First-principles data

Crystal & Symmetry & System & Theory & Remark & Result \\
\hline
orthorhombic dinickel silicide (Ni$_{2}$Si) & No. 62 & vacancy-assisted manganese migration, Ni sublattice, paired with V_Ni, lattice parameters b < a < c & optB86b-vdW on r2SCAN geometries & the same calculation in r2SCAN missed its lab check & diffusion activation energy at constant vacancy concentration 1.21 eV \\
amorphous indium gallium zinc oxide with an atomic ratio of In:Ga:Zn = 2:2:1 & - & O atom (neighbours Ga at 1.86 Å (which has 4 O), In at 2.10 Å (5 O), In at 2.13 Å (6 O)), no defects, quench #5, broadening = 1 eV, energy calibrated to expt. ZnO peak & r2SCAN with half a core hole & such values missed their lab check; a learned potential made the glass & E$_{onset}$ (O K-edge, σ = 0.25 Mb) 531.48 eV; center of gravity of the O K-edge absorption from 528 to 548 eV 538.96 eV; 1st peak energy in O K-XANES (of 3 peaks) 534.7 eV; energy position of oxygen K-edge XANES peak 2 of 3 537.9 eV; energy of the 3rd of 3 peaks in the O K-edge XAS spectrum 544.8 eV \\
c-silicon & - & platinum–selenium complex ($\mathrm{Pt_{Si}}$–$\mathrm{Se_{Si}}$), charge state 0, S = 1, approximately C_3v symmetry & PBEsol on HSE06 geometries & the ground state is unsure; a mean over unlike nuclei or directions; not a gapped ground state in this method; sensitive to the k-mesh & integrated spin density summed over all Pt sites 0.20 electrons; integrated spin density summed over all Se sites 0.05 electrons; integrated spin density summed over all Si sites 1.75 electrons \\
Mg,Nb:HfO$_{2}$, orthorhombic Pbcn, 6.25% Mg + 12.5% Nb on cation sites & - & 0 GPa, Hf$_{26}$Nb$_{4}$Mg$_{2}$O$_{64}$ quasirandom supercell, single configuration & DFT-LDA & not checked against measurements & pseudocubic short-axis length 4.881 Å; b$_{pc}$ (a$_{pc}$ ≤ b$_{pc}$ ≤ c$_{pc}$) 5.098 Å; longest pseudocubic axis 5.565 Å \\
hydroxylated wurtzite ZnO(0001) surface with 5.6 OH per nm² in bridge sites & - & Cl atom (bonded to 2 Zn of the surface) of reacted TaCl5 (split into Cl4Ta (on O and Zn) and Cl (on Zn)), adsorbed at a surface density of 0.92 × 10¹⁴ per cm² & r2SCAN on r2SCAN+rVV10 geometries & the slab has an unscreened polarization field; other products may be lower & ground-state QTAIM charge of Cl -0.66 e; atoms-in-molecules (AIM) charge on Cl with the core vacancy present and its charge counted 0.02 e; extra electrons in the adsorbate's Bader volumes with the core hole relative to the ground state (overestimate of charge transfer) 0.23 \\
monoclinic ZrO2 & P21/c & Al on Zr's site next to a vacancy of O, charge 0, spin 1/2, on the O site with 3 Zr at a mean 2.09 Å, about C1 symmetry, nucleus: O with 1 Al at 1.92 Å and 2 Zr at 2.04 to 2.07 Å, 3.7 Å from the atom with the most spin & HSE06 hybrid DFT & the sign means little, as η is near 1 & ¹⁷O quadrupolar coupling constant C$_{Q}$ 0.54 MHz; electric field gradient asymmetry parameter 0.98 \\
monoclinic hafnium oxide & No. 14 & barium–vacancy complex ($\mathrm{Ba_{Hf}}$–$\mathrm{V_{O}}$), -2 charge state, on the oxygen site with 3 hafnium neighbors between 2.04 and 2.14 Å & r2SCAN meta-GGA & such values missed their lab check & initial-state O 1s BE shift vs. pristine bulk (one atom, 5.0 Å from defect center) -0.66 eV \\
clean Rh(111) single-crystal surface & - & ordered monolayer of the thiol C11H22S (R-SH → RS* + ½ H2, R = undec-10-enyl) & optB88-vdW on rev-vdW-DF2 geometries & this kind of calculation missed its lab check & optimal packing density among 4.02, 4.6 and 5.36 (lowest energy per molecule) 4.02 molecules/nm² \\